DFT results

rhombohedral InGaZnO₄ (R3m) with Ta substituting for 11.1% of the Ga (1.4×10²¹ dopants per cm³), layered Ga/Zn ordering, periodically repeated neutral impurities, r2SCAN lattice of the pure host crystal, spin-orbit coupling not included; LAK on r2SCAN geometries (remark: not checked against measurements); mean energy of the lowest Ta d level in the conduction band (above the valence band edge) 4.14 eV; bottom of the lowest Ta d level in the conduction band (above the valence band edge) 3.99 eV; top of the lowest Ta d level in the conduction band (above the valence band edge) 4.18 eV; filling of the lowest Ta d level in the conduction band 0.0 %; share on Ta of the lowest Ta d level in the conduction band 63 %
SnO2 (P42/mnm) with Ta on 2.08% of the Sn sites (5.7×10²⁰ cm⁻³), periodic array of neutral dopants, at the undoped r2SCAN lattice, no spin-orbit coupling; LAK on r2SCAN geometries (remark: not checked against measurements); mean energy of the lowest Ta d level in the conduction band (above the valence band edge) 3.50 eV; bottom of the lowest Ta d level in the conduction band (above the valence band edge) 3.46 eV; top of the lowest Ta d level in the conduction band (above the valence band edge) 3.59 eV; filling of the lowest Ta d level in the conduction band 0.0 %; share on Ta of the lowest Ta d level in the conduction band 60 %
In2O3 (Ia-3) with Ta on 6.25% of the In sites (1.9×10²¹ cm⁻³), periodic array of neutral dopants, site beside 6 O, at the undoped r2SCAN lattice, site symmetry 2, no spin-orbit coupling; LAK on r2SCAN geometries (remark: not checked against measurements; another form is close in energy, and other methods may prefer it; its carriers just fill a band of the ordered array, and might be free in a random alloy); mean energy of the lowest Ta d level in the conduction band (above the valence band edge) 4.61 eV; bottom of the lowest Ta d level in the conduction band (above the valence band edge) 4.34 eV; top of the lowest Ta d level in the conduction band (above the valence band edge) 4.76 eV; filling of the lowest Ta d level in the conduction band 0.0 %; share on Ta of the lowest Ta d level in the conduction band 52 %
SnO₂ (P42/mnm) with a substitutional tantalum concentration of 1.7×10²¹ cm⁻³ (6.25% of the tin positions), neutral dopants in a periodic supercell, undoped r2SCAN lattice parameters, without SOC; TASK on r2SCAN geometries (remark: not checked against measurements; dopant states pin the Fermi level, so the carrier count is an estimate); mean energy of the lowest Ta d level in the conduction band (above the valence band edge) 4.15 eV; bottom of the lowest Ta d level in the conduction band (above the valence band edge) 3.88 eV; top of the lowest Ta d level in the conduction band (above the valence band edge) 4.22 eV; filling of the lowest Ta d level in the conduction band 10 %; share on Ta of the lowest Ta d level in the conduction band 60 %
InGaZnO4 (R3m) with Ta on 11.1% of the In sites (1.4×10²¹ cm⁻³), crystal with Ga and Zn in separate layers, periodic array of neutral dopants, at the undoped r2SCAN lattice, no spin-orbit coupling; TASK on r2SCAN geometries (remark: not checked against measurements; its carriers are neither clearly free nor bound); mean energy of the lowest Ta d level in the conduction band (above the valence band edge) 4.18 eV; bottom of the lowest Ta d level in the conduction band (above the valence band edge) 3.74 eV; top of the lowest Ta d level in the conduction band (above the valence band edge) 4.32 eV; filling of the lowest Ta d level in the conduction band 17 %; share on Ta of the lowest Ta d level in the conduction band 59 %